Calculated properties

With DFT-r2SCAN, we obtain for ordered Ga0.75Al0.25N (P-43m, no. 215) a largest linear electro-optic coefficient of 0.17 pm/V, a maximum n³r of 2.02 pm/V and a highest n³r normalized by the relative permittivity in the field direction of 0.21 pm/V.

Calculations on Mg2SeS (I-42d) with DFT-r2SCAN yield a largest linear electro-optic coefficient of 0.11 pm/V, a maximum n³r of 0.86 pm/V and a highest n³r normalized by the relative permittivity in the field direction of 0.13 pm/V.

Calculations on CuAl3As2Se2 (P-4m2, no. 115) with DFT-r2SCAN yield a largest linear electro-optic coefficient of 0.62 pm/V, a maximum n³r of 13.1 pm/V and a highest n³r normalized by the relative permittivity in the field direction of 1.35 pm/V.